DFT results

At the r²SCAN+rVV10 level, O/c-TaN(100) (cubic phase) with 10.4 O atoms nm⁻² adsorbed on the originally clean surface (0.77 nm² surface cell) (remark: a rebuilt layer, which a real surface needn't reach; from a provisional projection; r2SCAN+rVV10's magnetism here may be an artefact; the slab may be too thin; the starting surface has a lower form) shows a mean O-Ta ICOHP (added O bonded to 2 Ta) of -6.72 eV and a mean O-Ta bond order ICOBI (added O bonded to 2 Ta) of 0.87.